{"compound": "tetragonal ordered Hf0.5Ti0.5Rh2Zn", "space_group": "P4/mmm", "method": "r2SCAN", "D(E_F) with spin-orbit interaction [per eV per atom]": 0.13, "SOC-corrected cohesive energy [eV per atom]": 5.20}
{"compound": "orthorhombic GaZnHfMg", "space_group": "Pmmm", "method": "r2SCAN", "D(E_F) with spin-orbit interaction [per eV per atom]": 0.30}
{"compound": "alpha-Sn2Co3", "method": "r2SCAN", "D(E_F) with spin-orbit interaction [per eV per atom]": 0.61}
{"compound": "monoclinic Ir4Rh3Co2", "space_group": "C2/m", "method": "r2SCAN", "D(E_F) with spin-orbit interaction [per eV per atom]": 1.05, "SOC-corrected cohesive energy [eV per atom]": 5.60}
{"compound": "V2Pd9Sn", "space_group": "P4/mmm", "method": "r2SCAN", "D(E_F) with spin-orbit interaction [per eV per atom]": 0.40}
{"compound": "hexagonal Ru3ThSi2", "space_group": "P6/mmm", "method": "r2SCAN", "D(E_F) with spin-orbit interaction [per eV per atom]": 0.52}
{"compound": "monoclinic SrAt3", "space_group": "P21/m", "method": "r2SCAN+rVV10", "D(E_F) with spin-orbit interaction [per eV per atom]": 0.13}
{"compound": "Mg5Au6Ge", "space_group": "Cmmm", "method": "r2SCAN", "D(E_F) with spin-orbit interaction [per eV per atom]": 0.30}
{"compound": "tetragonal Zn2Au3Ti", "space_group": "P4/mmm", "method": "r2SCAN", "D(E_F) with spin-orbit interaction [per eV per atom]": 0.44}
{"compound": "La6SiP2Te3", "space_group": "C2/m", "method": "r2SCAN+rVV10", "D(E_F) with spin-orbit interaction [per eV per atom]": 0.39}
{"compound": "orthorhombic Pt6Ni5W", "space_group": "Immm", "method": "r2SCAN", "D(E_F) with spin-orbit interaction [per eV per atom]": 0.71, "SOC-corrected cohesive energy [eV per atom]": 5.29}
{"compound": "PdNTe", "space_group": "P21/c", "method": "r2SCAN+rVV10", "D(E_F) with spin-orbit interaction [per eV per atom]": 0.27}
{"compound": "monoclinic AlZn5Au4", "space_group": "C2/m", "method": "r2SCAN", "D(E_F) with spin-orbit interaction [per eV per atom]": 0.22}
{"compound": "CrNiPt3", "space_group": "Cmcm", "method": "r2SCAN", "D(E_F) with spin-orbit interaction [per eV per atom]": 0.89, "SOC-corrected cohesive energy [eV per atom]": 4.96}
{"compound": "tetragonal Al4CuPt", "space_group": "P4/mmm", "method": "r2SCAN", "D(E_F) with spin-orbit interaction [per eV per atom]": 0.35, "SOC-corrected cohesive energy [eV per atom]": 4.49}
{"compound": "tetragonal Sn3Ca5O", "space_group": "I4/mcm", "method": "r2SCAN", "D(E_F) with spin-orbit interaction [per eV per atom]": 0.44}
{"compound": "monoclinic Ir5Rh2Ni2", "space_group": "C2/m", "method": "r2SCAN", "D(E_F) with spin-orbit interaction [per eV per atom]": 1.08, "SOC-corrected cohesive energy [eV per atom]": 5.72}
{"compound": "tetragonal Au2Y", "space_group": "I4/mmm", "method": "r2SCAN", "D(E_F) with spin-orbit interaction [per eV per atom]": 0.35}
{"compound": "NiCuBi", "space_group": "P4/nmm", "method": "r2SCAN", "D(E_F) with spin-orbit interaction [per eV per atom]": 0.62}
{"compound": "monoclinic Pt8SrP2", "space_group": "C2/m", "method": "r2SCAN", "D(E_F) with spin-orbit interaction [per eV per atom]": 0.44}
{"compound": "hexagonal Bi3CuGd5", "space_group": "P63/mcm", "method": "r2SCAN+rVV10", "D(E_F) with spin-orbit interaction [per eV per atom]": 0.36}
{"compound": "Mg2AuZn3", "space_group": "Fmmm", "method": "r2SCAN", "D(E_F) with spin-orbit interaction [per eV per atom]": 0.24}
{"compound": "tetragonal Ir2VNb", "space_group": "P4/mmm", "method": "r2SCAN", "D(E_F) with spin-orbit interaction [per eV per atom]": 0.68, "SOC-corrected cohesive energy [eV per atom]": 6.52}
{"compound": "monoclinic Pt2Ni3Ta2", "space_group": "C2/m", "method": "r2SCAN", "D(E_F) with spin-orbit interaction [per eV per atom]": 0.46, "SOC-corrected cohesive energy [eV per atom]": 6.11}
{"compound": "tetragonal PtCoLa2C", "space_group": "P4/mmm", "method": "r2SCAN", "D(E_F) with spin-orbit interaction [per eV per atom]": 0.45, "SOC-corrected cohesive energy [eV per atom]": 5.57}
{"compound": "Tl2CuICl3", "space_group": "Immm", "method": "r2SCAN+rVV10", "D(E_F) with spin-orbit interaction [per eV per atom]": 0.20}
{"compound": "VPd6Au5", "space_group": "Cmmm", "method": "r2SCAN", "D(E_F) with spin-orbit interaction [per eV per atom]": 0.47}
{"compound": "tetragonal BiPt5Fe", "space_group": "P4/mmm", "method": "r2SCAN", "D(E_F) with spin-orbit interaction [per eV per atom]": 0.50}
{"compound": "cubic PtRuCr4", "space_group": "F-43m", "method": "r2SCAN", "D(E_F) with spin-orbit interaction [per eV per atom]": 0.53, "SOC-corrected cohesive energy [eV per atom]": 4.08}
{"compound": "cubic MnAc2LiO6", "space_group": "Fm-3m", "method": "r2SCAN+U", "D(E_F) with spin-orbit interaction [per eV per atom]": 0.68}
{"compound": "CaPdPt2Si2", "space_group": "P-3m1", "method": "r2SCAN", "D(E_F) with spin-orbit interaction [per eV per atom]": 0.34}
{"compound": "SrPtGe3", "space_group": "I4mm", "method": "r2SCAN", "D(E_F) with spin-orbit interaction [per eV per atom]": 0.29}